Formula, Symmetry, Case, Theory, Longest distance from Al to its first shell of neighbours [Å], Strain normal to the (001) plane [%]
InAlPAs, Pmm2, -0.5% biaxial strain in the (001) plane, PBEsol, 2.455, 0.545